Calculated properties

Task: estimate the r2SCAN+rVV10 result for tetragonal TaCu2NaSe4 (space group P-42m).
Answer: density 4.84 g/cm^3 and E_coh 4.29 eV/atom

Q: What does HSE06 give for thortveitite-type Cd2As2O7?
A: The calculated Eg^dir is 4.18 eV.